Q: What does mBEEF give for the (010) facet of Al$_3$InAs$_3$Sb (Cm, No. 8) (film thickness 4.2 Å)?
A: The ionization potential is 5.82 eV.

Q: What does r²SCAN give for a (001) film of Y2O3 (about 13 Å thick, with Sc for the outermost Y)?
A: The ionization potential is 5.68 eV.

Task: estimate the AM05 result for the (100) facet of VCs$_2$OF$_5$ (I4mm, No. 107) (film thickness 6.2 Å).
Answer: ionization potential 7.19 eV

Task: estimate the rVV10 result for a 2D sheet of ordered PtS$_{1.5}$Se$_{0.5}$ (Cm, No. 8) (layer number N = 1) (remark: doubtful).
Answer: ionization potential 6.46 eV

Q: What does HSE give for the (010) surface of Ga2O3 (Pbcn) (7.5 Å film)?
A: The ionization potential is 7.61 eV.

Task: estimate the mTASK result for a 2D sheet of ScTeI (Pmmn, No. 59) (layer number N = 1).
Answer: ionization potential 5.53 eV

Task: estimate the PBEsol+D3(BJ) result for the (11-20) facet of Al$_2$GaAs$_3$ (P3m1, No. 156) (film thickness 4.0 Å).
Answer: ionization potential 5.55 eV

Q: What does DFT-LDA give for the (11-20) facet of SnCdPb$_2$Se$_4$ (R3m, No. 160) (film thickness 8.4 Å)?
A: The ionization potential is 4.94 eV.

Task: estimate the r²SCAN result for the (100) facet of Ge (P4$_3$2$_1$2, No. 96) (H-terminated 5.9 Å slab).
Answer: ionization potential 5.35 eV

Task: estimate the vdW-DF3-opt2 result for the (010) facet of RbH$_2$OF (Pnma, No. 62) (film thickness 6.2 Å).
Answer: ionization potential 6.57 eV

Task: estimate the DFT-LDA result for the (100) facet of ordered AgTe$_{0.5}$S$_{0.5}$ (Cmc2$_1$, No. 36) (film thickness 6.7 Å).
Answer: ionization potential 4.98 eV

Q: What does HSE give for the (11-20) surface of Hg2Zn3Se2Te3 (R3m) (8.6 Å film)?
A: The ionization potential is 5.81 eV.